First-principles data

Q: What does PET-OMAD-S (machine-learned potential) give for ordered Zr0.5Hf0.5O2 (space group P-4m2, #115)?
A: The softest optical mode frequency at q = 0 (negative if unstable) is 99.43 cm⁻¹.

Q: What does DFT (PBEsol) give for Ba2NbTiO6 (space group P4/mmm, #123) (sheared by +6.75% between the [100] and [001] axes)?
A: The softest optical mode frequency at q = 0 (negative if unstable) is 88.10 cm⁻¹.

Task: estimate the GFN1-xTB (tight binding) result for ordered Sn0.25Si0.75 (space group Fmm2, #42) (under biaxial strain of +1.5% in the (010) plane, other dimensions fixed).
Answer: softest optical mode frequency at q = 0 (negative if unstable) 82.92 cm⁻¹

Q: What does DFT (PBE) give for ordered In0.5Ga0.25Al0.25Sb (space group R3m, #160)?
A: The softest optical mode frequency at q = 0 (negative if unstable) is 31.66 cm⁻¹.

Task: estimate the CHGNet 0.3.0 (machine-learned potential) result for iron monoaluminide (space group Pm-3m, #221) (-1.2% (001) biaxial strain).
Answer: softest optical mode frequency at q = 0 (negative if unstable) 242.0 cm⁻¹

Q: What does SevenNet-0 (machine-learned potential) give for K3Br2I (space group P-6m2, #187)?
A: The softest optical mode frequency at q = 0 (negative if unstable) is 34.19 cm⁻¹.

Task: estimate the MACE-MPA-0 (machine-learned potential) result for indium metal (space group R-3m, #166).
Answer: softest optical mode frequency at q = 0 (negative if unstable) 15.27 cm⁻¹

Q: What does SevenNet-l3i5 (machine-learned potential) give for HfVNiSi2 (space group I-4m2)?
A: The softest optical mode frequency at q = 0 (negative if unstable) is 116.8 cm⁻¹.

Q: What does DFT (PBE) give for ordered Hf0.5Zr0.5 (space group P-6m2, #187)?
A: The softest optical mode frequency at q = 0 (negative if unstable) is 83.99 cm⁻¹.

Q: What does ADP (force field) give for hcp Ni (space group P63/mmc) (-2.4% biaxial strain in the (11-20) plane, other dimensions held)?
A: The softest optical mode frequency at q = 0 (negative if unstable) is 142.5 cm⁻¹.

Q: What does PET-OMat-S (machine-learned potential) give for Au3Cu3Sn2 (space group Amm2)?
A: The softest optical mode frequency at q = 0 (negative if unstable) is 21.43 cm⁻¹.

Q: What does DFT (PBEsol) give for ordered Ga0.5Al0.5Sb (space group R3m, #160) (sheared by +1.12% between the [1-100] and [11-20] axes)?
A: The softest optical mode frequency at q = 0 (negative if unstable) is 43.69 cm⁻¹.

Task: estimate the MACE-MPA-0 (machine-learned potential) result for a two-dimensional crystal of ordered Sn0.5Ge0.5Se (-1% uniaxial strain along the shortest lattice vector).
Answer: softest optical mode frequency at q = 0 (negative if unstable) 55.64 cm⁻¹

Q: What does MACE-MPA-0 (machine-learned potential) give for strontium zirconium trioxide (space group I4/mcm, #140) (lattice fixed to that of SrTiO3)?
A: The softest optical mode frequency at q = 0 (negative if unstable) is -149.4 cm⁻¹.

Q: What does CHGNet 0.3.0 (machine-learned potential) give for Cd3S2Te (space group P3m1, #156) (-3% (0001) biaxial strain)?
A: The softest optical mode frequency at q = 0 (negative if unstable) is 16.01 cm⁻¹.

Q: What does DFT (PBEsol) give for ordered Cd0.5Hg0.5S (space group P-4m2, #115) (under uniaxial strain of -1% in the [110] direction)?
A: The softest optical mode frequency at q = 0 (negative if unstable) is 33.42 cm⁻¹.